Computed values

At the r²SCAN+SOC level, the (10-11) surface of Ir3Cu2 [R-3m] (9.2 Å film) shows a work function φ of 5.08 eV.
At the DFT-LDA level, the (0001) surface of TaIr3 [R-3m] (4.5 Å film) shows a work function φ of 4.73 eV.
At the HSE06 hybrid DFT level, a (0001)-oriented surface of Ta2W2Mo [R-3m] (13.7 Å thin film) shows a work function φ of 3.73 eV.
At the HSE06 hybrid DFT level, a (110)-oriented surface of Ta2Ni5 [Ibam] (11.0 Å thin film) shows a work function φ of 4.52 eV.
According to PBEsol+SOC, the (001) surface of NiAu [P4/nmm] (6.9 Å film) has a work function φ of 5.16 eV.
At the r²SCAN+SOC level, a (10-10)-oriented surface of Sc6RuGa2 [P-62m] (13.2 Å thin film) shows a work function φ of 3.31 eV.
At the vdW-DF level, a (10-10)-oriented surface of Sc2Rh4ZnSn [R-3m] (5.1 Å thin film) shows a work function φ of 3.55 eV.
At the HSE06 hybrid DFT level, a (110)-oriented slab of Nb2IrPd (approximately 8 Å thick) shows a work function φ of 4.07 eV.
According to DFT-LDA, a (0001)-oriented surface of CrRu3 [P63/mmc] (4.2 Å thin film) has a work function φ of 5.22 eV.
At the r2SCAN meta-GGA level, a (11-20)-oriented surface of LaPdAuAg [R3m] (9.2 Å thin film) shows a work function φ of 3.84 eV.
According to r2SCAN meta-GGA, a (10-10)-oriented surface of MgSn5 [P-62m] (4.9 Å thin film) has a work function φ of 4.30 eV.
At the BEEF-vdW level, a (100)-oriented surface of Hf4RhPd [Cmmm] (9.2 Å thin film) shows a work function φ of 4.12 eV.
At the SOGGA level, a (100)-oriented surface of Zr4CoPt [I422] (9.7 Å thin film) shows a work function φ of 2.87 eV.
At the r2SCAN meta-GGA level, the (010) surface of Ag5Cu [Cm] (5.6 Å film) shows a work function φ of 4.13 eV.
At the r2SCAN meta-GGA level, the (110) surface of Nb5Ru3 [P4/mmm] (9.0 Å film) shows a work function φ of 4.20 eV.
At the optB88-vdW level, the (100) surface of Mg2Pd2In3 [C2/m] (4.6 Å film) shows a work function φ of 3.70 eV.
At the AM05 level, the (100) surface of ScRhCuSi2 [I-4m2] (7.7 Å film) shows a work function φ of 3.94 eV.
According to DFT (PBEsol), the (100) surface of PdAu3In2 [C2/m] (17.8 Å film) has a work function φ of 4.46 eV.
According to DFT (PBEsol), a (010)-oriented surface of InGaAl2N4 [C2/m] (6.0 Å thin film) has a work function φ of 4.70 eV.
According to SG4, a (101)-oriented surface of Ti5PdSb2 [I4/mcm] (11.5 Å thin film) has a work function φ of 3.82 eV.
According to r2SCAN meta-GGA, a (010)-oriented surface of Zr2IrZn [P21/m] (8.6 Å thin film) has a work function φ of 3.94 eV.
At the DFT (PBEsol) level, a (010)-oriented slab of Ir2MnTe6 (approximately 8 Å thick, indexed in the ordered unit cell, with Rh on the outermost Ir sites) shows a work function φ of 4.74 eV.
According to DFT (PBEsol), a (110)-oriented surface of Ti5Fe4Rh [P4/mmm] (4.2 Å thin film) has a work function φ of 4.37 eV.
At the r2SCAN meta-GGA level, a (010)-oriented surface of TiNbRu3Al [Amm2] (6.4 Å thin film) shows a work function φ of 4.58 eV.
At the rev-vdW-DF2 level, a (110)-oriented surface of TaCuZn2 [P4mm] (7.9 Å thin film) shows a work function φ of 4.55 eV.
At the DFT (PBEsol) level, a (110)-oriented surface of Ti4Ta4W3 [C2/m] (4.5 Å thin film) shows a work function φ of 4.38 eV.
At the DFT-LDA level, the (110) surface of ScNi2Sb [Fm-3m] (6.5 Å film) shows a work function φ of 4.12 eV.
According to HSE06 hybrid DFT, the (010) surface of RhCoCuAl3 [Amm2] (10.4 Å film) has a work function φ of 4.84 eV.
According to r2SCAN meta-GGA, a (100)-oriented slab of Ag2Sn (approximately 7 Å thick) has a work function φ of 4.29 eV.
According to r2SCAN meta-GGA, a (11-20)-oriented surface of Ta3Ru4Al [R-3m] (4.4 Å thin film) has a work function φ of 4.52 eV.
At the mBEEF level, the (10-11) surface of RhPt2Sn4 [R-3m] (10.9 Å film) shows a work function φ of 4.47 eV.
At the rVV10 level, a 2D sheet of Hf2VS6 [R-3] (thickness 1 layer) shows a work function φ of 6.09 eV.